Calculated properties

| compound | symmetry | functional | result |
|---|---|---|---|
| LaTiAs2 | R-3m | r2SCAN | maximum ρλ over the transport axes 32.6 ×10⁻¹⁶ Ω m² |
| Mo3CrB4 | Amm2, no. 38 | r2SCAN | maximum ρλ over the transport axes 12.7 ×10⁻¹⁶ Ω m²; transport spin polarisation -33 % |
| MnRhPtCu | Pmmm | r2SCAN | maximum ρλ over the transport axes 15.3 ×10⁻¹⁶ Ω m² |
| Hf4AuC2As | P-6m2, no. 187 | r2SCAN | maximum ρλ over the transport axes 127 ×10⁻¹⁶ Ω m² |
| Ba2PdPtAu6 | C2/m, no. 12 | r2SCAN | maximum ρλ over the transport axes 35.3 ×10⁻¹⁶ Ω m² |
| Y6As3PSe2 | C2/m, no. 12 | r2SCAN | maximum ρλ over the transport axes 24.5 ×10⁻¹⁶ Ω m² |
| Ca3CuGa3 | C2/m, no. 12 | r2SCAN | maximum ρλ over the transport axes 32.3 ×10⁻¹⁶ Ω m² |
| V4O7F5 | C2, no. 5 | r²SCAN+U | maximum ρλ over the transport axes 191 ×10⁻¹⁶ Ω m²; transport spin polarisation 100 % |